Computed values

With r2SCAN meta-GGA, we obtain for tetragonal SrPt<sub>4</sub>Ga<sub>2</sub>(0 0 1) [P4<sub>2</sub>/mnm, tetragonal] (6.0 Å thick layer) a mean nearest-neighbour (NN) spacing of 2.561 Å, a slab thickness d between the centres of the outermost atoms of 4.204 Å and a shortest interatomic contact of 2.451 Å.